Calculated properties

[r2SCAN ΔSCF] wurtzite GaN, zinc-on-gallium substitution neighboring an aluminum-on-gallium substitution (Zn_Ga–Al_Ga), charge -1, atom: N with 1 Al at 1.85 Å, 2 Ga at 1.91 to 1.92 Å and 1 Zn at 2.03 Å, 1.9 Å from the defect (remark: such values missed their lab check): ΔBE(N 1s) vs. defect-free bulk = -0.98 eV, initial-state contribution to the N 1s core-level shift relative to the perfect crystal = -1.12 eV, final-state term of the N 1s CLS (referenced to the defect-free bulk) = 0.14 eV
[PBEsol ΔSCF on r2SCAN+rVV10 geometries] (-111)-oriented monoclinic HfO2 after surface hydroxylation (2.3 × 10¹⁴ terminal and 2.3 × 10¹⁴ bridging OH groups/cm²), S atom (in F3S; bonded to 3 F, and to O of the surface) of reacted SF4 (split into F3S (on O) and F (on Hf)), coverage 0.76 per nm² (remark: its lab check passed, but had no case like this; other products may be lower; less sure, as electrons probably drifted into a level that the hole pulls down): S 2p3/2 core ionization energy (relative to the vacuum level of the surface with no adsorbate, calibrated using one experimental peak) = 173.91 eV
[r2SCAN+rVV10] hydroxylated anatase TiO2(001) at a terminal OH coverage of 4.7 nm⁻², surface Ti atom (bonded to 5 O, and to N of the adsorbate; 1.5 Å below the adsorbate-free surface's top heavy atom) beside intact adsorbed pyridine, coverage 0.78 per nm² (remark: the real surface's full reconstruction is left out): shortest Ti–O bond = 1.82 angstrom, length of the longest titanium–oxygen bond = 2.01 angstrom, bond length between surface Ti and adsorbate N = 2.35 angstrom
[r2SCAN-D4/SMD//B3LYP-D4] the aqueous cleavage of the Ge-Ge bond of Ge(GeH3)2(OH)-GeH3 (a cluster model of germanium) by OH⁻ with N(CH3)4⁺, 3 further explicit waters, etchant at 1 mol/L, its parts already together, direct path with no adduct (remark: this method missed its lab check): ΔG of the reactant complex vs. separated reactants (25 °C) = -3.1 kJ/mol, Gibbs free energy of the intermediate (bond cleaved, new group on the central atom) relative to the separated reactants at 25 °C = 49.0 kJ/mol, free energy of the hydrogen-transfer transition state TS2 with respect to the isolated reactants at 25 °C = 63.4 kJ/mol, G(product complex) − G(separated reactants) at 25 °C = 10.7 kJ/mol
[HSE06] HfO4Zr [P2_1, #4], rhodium-on-hafnium substitution (Rh_Hf), an ordered alloy: no-phonon line energy for hole trapping by the defect in charge state -2 = 3.60 eV, Franck–Condon shift for hole capture at charge -2 = 1.41 eV, average phonon energy ⟨ħω⟩ for hole trapping at a defect of charge -2 = 53 meV, S (Huang–Rhys, lower bound) for h⁺ capture at q = -2 = 26.7, classical activation barrier to radiationless hole capture at a centre of charge -2 = 0.85 eV, PL peak position for radiative hole capture by the -2 charge state = 2.19 eV
[RPBE//r2SCAN+rVV10] hydrogen-terminated silicon (110) with one Si-H bond per top-layer atom, etch step (*Si)SiF3 + HCl(g) → *SiH + SiClF3(g) (HCl breaking the last Si-Si back bond; once the site has reacted with 2 HF), 1.25 nm² cell (remark: r2SCAN+rVV10 missed its lab check on barriers; a lower path may exist; may include the relief of strain in an etched pit): energy barrier for the back reaction from the adsorbed product complex = 5.68 eV
[optB88-vdW//rev-vdW-DF2] dissociation of adsorbed SiH3Cl into SiH3* and Cl* on Si-terminated CoSi2(111) bearing 1.8 PF3 per nm², 1.12 nm² cell (remark: not checked against measurements): reaction energy for separately adsorbed reactants and products = -0.49 eV
[DD-PBE0 on HSE06 geometries] α-Al2O3 [R-3c, #167], hafnium-on-aluminum substitution neighboring a calcium-on-aluminum substitution (Hf_Al–Ca_Al), charge +2, spin 1, about C1 symmetry, nucleus: Al with 6 O at 1.79 to 2.20 Å, 2.2 Å from the atom with the most spin: aluminum-27 nuclear quadrupole coupling eQV_zz/h = -6.79 MHz, ∫(ρ↑ − ρ↓) dV over the atom's Voronoi cell = -0.008 electrons
[HSE06 on r2SCAN geometries] amorphous GaZnO_x (Ga/Zn = 1/2), Zn atom (bonded to 4 O; 2.42 Å from the defect) at an O vacancy holding two H (charge +2; as one H on metal and a hydroxyl; the missing O was bonded to 1 Ga and 3 Zn; nearest metals Zn at 1.7 Å, Zn at 2.0 Å, Zn at 2.9 Å, Ga at 3.0 Å and Zn at 3.1 Å) (remark: such values missed their lab check; a learned potential made the glass; includes a lasting rearrangement of the glass): zinc-67 quadrupolar coupling C_Q = 40.1 MHz
[PBEsol on HSE06 geometries] sinoite (N2OSi2), carbon-on-nitrogen substitution neighboring a carbon-on-nitrogen substitution (C_N–C_N), charge 0, spin 1, about C1 symmetry, nucleus: Si with 1 O at 1.63 Å, 2 N at 1.72 to 1.73 Å and 1 C at 1.80 Å, 3.55 Å from the atom with the most spin (remark: the isotropic part lacks core polarization): ²⁹Si isotropic hf coupling (Axx + Ayy + Azz)/3 = 16.4 MHz, anisotropic ²⁹Si hyperfine constant b (A∥ = a + 2b) = -0.66 MHz
[r2SCAN on r2SCAN+rVV10 geometries] Mo-substituted 2H-WS2 (P63/mmc, 4.17% of W replaced, N_Mo = 7.7×10²⁰ cm⁻³), bulk layered crystal, periodic array of neutral dopants, at the undoped r2SCAN+rVV10 lattice, no spin-orbit coupling (remark: not checked against measurements): ratio of doped to pristine conduction band velocity where EF would lie with one electron per dopant, corrected for the array's zone folding = 0.98, Bloch spectral weight of the unfolded CB where EF would lie if each dopant donated one electron = 98 %, fraction of conduction-band weight on molybdenum at the level one electron per dopant would fill to = 4.0 %, projection of the pristine host conduction band onto the atom the dopant replaces, at the Fermi energy assuming one electron per dopant = 3.1 %
[r2SCAN+rVV10] SiO2 (amorphous, densified), reaction Si-O + HCl → Si-Cl + H-O of one molecule with one Si-O bond, at one 1.62 Å bond picked as typical, with the attacked Si bonded to 4 O, and the leaving O to 2 Si at an angle of 139° to the bond, at the transition state (remark: the glass is a bond-switching model; the attacked bond doesn't fully break): net atomic charge on the attacked Si (Bader) = 3.25 e, net atomic charge of the leaving O from Bader analysis = -1.55 e, Bader charge of the chlorine from the molecule = -0.65 e, net atomic charge of the transferred H from Bader analysis = 0.59 e